1. Rh4Ir3Zn in C2/m: r2SCAN meta-GGA elastic constant (C11) 501 GPa, elastic constant (C12) 212 GPa, elastic constant (C13) 159 GPa, elastic constant (C22) 460 GPa, elastic constant (C23) 205 GPa, elastic constant (C33) 501 GPa
2. Sr2CuAtO6 in I4/m: r2SCAN+U states at the Fermi level 0.028 per eV per atom